At the r2SCAN+rVV10 level, a 2D sheet of monoclinic NiMg2Br6 in C2/m (1L) shows a mean electron mass of 2.49 electron masses.

According to r2SCAN+D3(BJ), trigonal Sc2CF2 in P-3m1 has a mean electron mass of 0.63 electron masses.